Simulation summary

NbGe2Sb [No. 160] by MACE-MPA-0 (machine-learned potential) -> elastic constant C11 83.05 GPa, elastic constant C12 40.82 GPa, elastic constant C13 45.57 GPa, elastic constant C33 44.31 GPa, elastic constant C44 -1.59 GPa
HfSnO4 [Cmmm] by DFT (PBE) -> lowest optical phonon frequency at Γ (imaginary shown as negative) 118.9 cm⁻¹
Hg6S4SeTe [No. 156] by HSE06+D3(BJ)-ATM -> theoretical E_gap 0.00 eV
MgSiSb2 [No. 33] by DFT (PBEsol) -> cell volume per atom 30.1 A^3/atom
Pd2GeSi [No. 31], +1.5% uniaxial strain along [001], other dimensions held by DFT (PBE) -> mean density of states in a window of roughly ±0.2 eV centred on EF 0.284 states/eV per atom, elastic strain energy 2.156 meV atom⁻¹, uniaxial stress (+ tensile, − compressive) 2.881 GPa
InScN2 [No. 123], +0.5% uniaxial strain along [110] by DFT (PBEsol) -> cell volume per atom 12.0 A^3/atom
Li5Ca [No. 191] by SevenNet-0 (machine-learned potential) -> elastic constant C44 10.48 GPa
ScFeLa2O6 [No. 148] by CHGNet 0.3.0 (machine-learned potential) (remark: not the ground state) -> cell volume per atom 13.0 A^3/atom